Crystal, Symmetry, Case, Method, Remark, Result
ordered In0.75Ga0.25Se, "Cm, no. 8", "2D slab, 1 ML", PBE+D3(BJ), doubtful, ionization energy 6.0 eV
PtCu, -, "(11-20)-oriented film, ≈10-Å-thick layer, film plane {110} in the underlying cubic frame", r2SCAN, -, work function 4.9 eV
CoAl2, "P-3m1, no. 164", "gallium substituting for aluminum (Ga_Al), 5.56% Ga-doped", PBEsol, -, average DOS within approximately ±0.4 eV of the Fermi level 0.646 states/eV per atom; spin polarisation of the electronic states near the Fermi level -11.62 %; M_tot per cell 3.551 μB; largest local magnetic moment (spin contribution) 0.469 μB
CuMnSb, "I-4m2, no. 119", "neutral copper antisite on the antimony site (Cu_Sb), 24-atom host supercell, chemical potentials taken from the elemental phases", r2SCAN, doubtful: it includes the strain energy of another functional's geometry, defect formation enthalpy ΔH_f 1.3 eV
Al2CS, "P3m1, no. 156", "(11-20)-oriented surface, slab thickness = 8.6 Å", PBEsol, -, CBM depth below vacuum 3.4 eV
GaAlTeO6, "P-421m, no. 113", "(100)-oriented surface, slab thickness = 4.6 Å", r2SCAN, -, CBM depth below vacuum 5.8 eV
ordered Sn0.5Ge0.5O2, "P-421m, no. 113", -, r2SCAN, -, atomic volume 11 Å^3/atom
MnFe2, "P-3m1, no. 164", "(10-10)-oriented surface, slab thickness = 10.2 Å", MACE-MPA-0 (machine-learned potential), -, surface formation energy 2.8 J/m²
TiGeO4, P-421m, "(001) surface, 11.8 Å film", PBE, -, CBM depth below vacuum 4.0 eV
tetradymite-type Bi2Te2Se, R-3m, "sheet, 2 layers", PBE+D3, -, CBM depth below vacuum 4.6 eV
CdMg3S3Se, R3m, -, r2SCAN, -, atomic volume 24 Å^3/atom
SnCaZn2Hf4O12, Immm, -, PBEsol, -, density 8.133 g cm⁻³; average nearest-neighbor distance ⟨d_NN⟩ 2.091 Å; a 7.793 Å; unit cell dimension b 7.873 Å; c lattice constant 7.956 Å; average distance from Zn to its 4 nearest neighbors 2.063 Å
titanium monosilicide, "Cmmm, no. 65", -, PBEsol, -, average DOS within approximately ±0.4 eV of the Fermi level 0.592 states/eV per atom
ordered Cd0.5Mg0.5S, "P3m1, no. 156", "neutral oxygen interstitial defect (O_i), supercell of 36 atoms", HSE06@PBE, -, calculated largest energy gap near the Fermi level 2.920 eV; calculated gap between the highest occupied and lowest unoccupied levels 2.920 eV
M'-yttrium tantalate, "P2/c, no. 13", "nitrogen substituting for oxygen (N_O) (3-fold site), 3.12% N-doped", PBE0, -, calculated gap between the highest occupied and lowest unoccupied levels 3.331 eV; M_tot per cell 1 μB; largest local magnetic moment (spin contribution) 0.598 μB
Cd2SnS3, "P-3m1, no. 164", "neutral argon interstitial defect (Ar_i), 24-atom host supercell, chemical potentials taken from the elemental phases", PBEsol, -, defect formation enthalpy ΔH_f 3.7 eV